Calculated properties

When a neutral Br vacancy in Cs2PoBr6 [Fm-3m] (36-atom cell) is calculated with HSE06 (remark: doubtful), the calculated widest gap near the Fermi level is 1.418 eV.